Calculated properties

tungsten carbide WC (P-6m2, hexagonal), bound P–vacancy pair, with the vacancy on the C site,, P coordinated by 6 W and 8 C | r²SCAN (remark: not checked against measurements; the small cell strains the interstitial, raising its energy) | binding energy of interstitial P to the vacancy (positive if they attract, without zero-point energy): 7.44 eV | binding energy of interstitial P to the vacancy (positive if they attract, with zero-point energy): 7.44 eV
S diffusion along the coincidence interface of Cu(111) with N-terminated WC-type TaN(0001), matched at 4:3 surface cells, rotated by 30°, TaN strained by -0.6% and -0.6% | r²SCAN (remark: this method missed its lab check; an idealized interface) | activation energy including any defect formation (along [-101]): 0.92 eV | activation energy including any defect formation (along [1-21]): 0.92 eV | activation energy in the easiest direction minus the bulk's: -0.55 eV | activation energy in the easiest direction minus the bulk's, plus the segregation energy: -0.60 eV
a Ge dangling bond (backed by two Si and one Ge) with added F near the interface of SiO2 on relaxed Si0.5Ge0.5(001), 0.5 Å into the Si0.5Ge0.5 from interface 2 | TASK (remark: one site in one model; one charge is only metastable; a lower structure may be missing; the same calculation in HSE06 missed its lab check) | transition level above valence band of Si0.5Ge0.5 (+2/0): -1.49 eV
polar o-Hf0.5Zr0.5O2 with 6.25% of the cations replaced by Ba and 3.12% of the O sites left vacant as compensation, 0% biaxial strain relative to the polar phase's (001) plane, lowest-energy orientation for this phase, one Hf15Zr15Ba2O62 SQS cell | HSE06 on r²SCAN+rVV10 geometries (remark: not checked against measurements) | highest filled level relative to the polar Pca21 film's (aligned at the anions): 0.00 eV | lowest empty level relative to the polar Pca21 film's (aligned at the anions): 0.00 eV
beta-Si3N4, technetium substitutional on silicon, charge 0, spin 1/2, about Cs symmetry, nucleus: Si with 4 N at 1.70 to 1.74 Å, 3.01 Å from the atom with the most spin, mean of 2 alike | DD-PBE0 on HSE06 geometries (remark: the isotropic part lacks core polarization) | isotropic ²⁹Si hyperfine coupling a: 3.36 MHz | axial ²⁹Si hyperfine coupling b (A∥ = a + 2b): -0.53 MHz
amorphous form of Ga2O3, Ga atom (bonded to 5 O; 3.74 Å from the defect) at an O vacancy (charge +2; the missing O was bonded to 4 Ga; nearest metals Ga at 2.1 Å, Ga at 2.2 Å, Ga at 2.3 Å, Ga at 2.5 Å and Ga at 3.4 Å) | r²SCAN (remark: such values missed their lab check; a learned potential made the glass) | quadrupole coupling C_Q of ⁷¹Ga: 16.2 MHz | field-gradient asymmetry η: 0.57
AlCl3 adsorbed on Al/Ni-terminated NiAl(110) precovered with 3.7 (Cp) per nm², 1.64 nm² cell | optB88-vdW//rev-vdW-DF2 (remark: the same calculation in rev-vdW-DF2 missed its lab check on clean surfaces; an adsorbed state may be short-lived) | adsorption energy (negative if bound): -1.31 eV
the gas-phase silylation Sc(Me-amd)Cp2 + SiH4 → Sc(Me-amd)(SiH3)Cp + CpH, Me-amd: N,N'-dimethylacetamidinate | ωB97X-D3(BJ) | Sc-C distance (reacting bond in the first reactant): 2.47 Å | Sc-C Mayer bond order (reacting bond in the first reactant): 1.74 | Hirshfeld charge on the Sc in the first reactant: 0.42 e | H-Si distance (reacting bond in the second reactant): 1.48 Å | H-Si Mayer bond order (reacting bond in the second reactant): 0.96